Computed values

Task: estimate the r2SCAN+U result for Ni₂CrO₅B ludwigite.
Answer: O 2p electron count per atom (filled states) 5.1 and occupied O 2p band centre relative to the VBM -4.17 eV